DFT results

TiSi (titanium monosilicide) (Cmmm) (P = 2.5 GPa) was studied in PET-OMat-S (machine-learned potential), where its cell volume per atom equals 14 Å3/atom.
NaHgFeF6 (P321) was studied in PBE+U, where its total magnetic moment per atom equals 0.2 Bohr magnetons per atom.